Simulation summary

compound & symmetry & method & volume [Å³ per atom] \\
\hline
orthorhombic MoO$_{9}$Te$_{2}$ & Cmmm, no. 65 & PET-OMat-S (machine-learned potential) & 15.0 \\